DFT results

With r²SCAN, we obtain for nitrogen incorporated in place of oxygen in a low-density amorphous InGaZnO₄ network (mass density 4.75 g/cm³) (O site with d(O–Ga) = 1.83 Å, d(O–Zn) = 2.00 Å, d(O–In) = 2.06 Å in the defect-free cell) (remark: a learned potential made the glass; not checked against measurements, and a related check on crystals missed; a single hole may be bound too weakly; one site in one model) a trap depth Ec − Et (1+/0) of 1.35 eV, a trap depth Ec − Et (0/1-) of 0.23 eV, a trap level Et − Ev (1+/0) of 0.25 eV and a trap level Et − Ev (0/1-) of 1.37 eV.